First-principles data

* metallic rhodium (Rh) in Fm-3m, cubic, Cl at a substitutional site, 108-atom host supercell: DFT (r2SCAN) second-highest elastic dipole eigenvalue 6.9 eV, largest eigenvalue of the elastic dipole tensor 7.3 eV